Simulation summary

| Compound | Symmetry | Theory | Remark | Energy of mixing from CsScBr3 and CsScCl3 in the Pm-3m structure [meV/atom] |
|---|---|---|---|---|
| CsScBr2Cl | P4/mmm | DFT-PBE | doubtful: the cell and its end members may not have kept one structure | 3.944 |